Calculated properties

Mg3Fe2O7 (space group Cmc21) / harmonic phonons in HSE06 (with PBEsol+U's Born charges) / rms vibrational amplitude of magnesium along a single axis at 298 K with the HSE06 hybrid functional 0.083 Å / average vibrational frequency of Mg (HSE06) 298 cm-1